{"formula": "Li₈MgNp₂O₁₂", "sg": "P-1", "xc": "r²SCAN", "computed bandgap energy [eV]": 1.16}
{"formula": "BaZnP₂", "sg": "P2₁/m", "xc": "HSE", "computed bandgap energy [eV]": 0.00}
{"formula": "ordered IrTeBr₀.₅Cl₀.₅", "sg": "Pmm2", "xc": "r²SCAN+rVV10", "computed bandgap energy [eV]": 0.00}
{"formula": "ordered LuSe₀.₇₅S₀.₂₅", "sg": "R-3m", "xc": "r²SCAN", "computed bandgap energy [eV]": 0.00}
{"formula": "Tl₃PO₃S", "sg": "P6₃", "xc": "G0W0 with spin-orbit coupling", "computed bandgap energy [eV]": 3.65}
{"formula": "KMgHF₂", "sg": "P-3m1", "xc": "HSE", "computed bandgap energy [eV]": 6.22}
{"formula": "Li₄TeO₅", "sg": "I4/m", "xc": "HSE", "computed bandgap energy [eV]": 4.77}
{"formula": "Ba₃CuZnSb₃", "sg": "R3", "xc": "HSE", "computed bandgap energy [eV]": 0.72}